DFT results

* amorphous SiOCN (hydrogen content 11 at.%, cell composition Si40O40N18C10H14), one Ar atom, at one cell's lowest site, centred 2.87 Å from the nearest atom of the undisturbed glass, closest contact Ar to H 2.86 Å: PBE0-D3(BJ) on r2SCAN+rVV10 geometries (remark: not checked against measurements; the glass is a bond-switching model) binding energy of the dissolved species in the host (free gas as zero, negative if bound) -0.23 eV